{"formula": "aqueous [ZnF2(H2O)4]", "case": "octahedral, singlet", "xc": "B3LYP-D4/C-PCM with no outer waters", "length of the Zn–F bond [Å]": 1.942, "length of the shortest Zn–OH₂ bond [Å]": 2.219, "longest Zn–OH2 bond length [Å]": 2.233}